r2SCAN run on HfSn₂GeO₈ in Immm, No. 71, (0 1 0)-oriented surface, 10.0 Å thick film finished: IP = 7.18 eV
PBEsol run on Sc₃CoIn₂ in P4/mmm, No. 123, neutral vacant indium site, supercell of 24 atoms finished: density of states N(E) averaged over approximately EF ± 0.4 eV = 0.719 states/eV per atom, spin polarization near the Fermi level = -5.73 %, total magnetic moment per cell = 0.755 μB, largest on-site spin moment = 0.785 μB
GAM run on CrNi₁₄Ga in P4/mmm, No. 123, neutral gallium-on-nickel antisite defect (site 3 of 5), 32-site supercell, all Δμ = 0 relative to the elemental phases (remark: doubtful: it includes the strain energy of another functional's geometry) finished: defect formation energy = -1.46 eV
r2SCAN run on ordered ZnS₀.₇₅Se₀.₂₅ in Cm, No. 8 finished: cell parameter a = 26.12 angstrom, b lattice parameter = 3.857 angstrom, lattice parameter c = 6.681 angstrom